TiZrO4 (space group Pmn21, No. 31), (100) slab, 7.8 Å thick film
functional: DFT (PBEsol)
electron affinity: 3.50 eV

SiGe (space group Pmma, No. 51), (100) slab, 4.0 Å slab, dangling bonds saturated with H
functional: DFT (PBE)
electron affinity: 2.92 eV